{"formula": "zircon-type ZrSiO4", "case": "Ru substitutional on Si", "xc": "DD-RSH-CAM", "nearest-neighbor Ru-O distance (charge state -3) [angstrom]": 1.98, "displacement of Ru from the lattice site in charge state -3 [angstrom]": 0.96, "nearest-neighbor Ru-O distance (charge state -4) [angstrom]": 1.97, "displacement of Ru from the lattice site in charge state -4 [angstrom]": 0.98}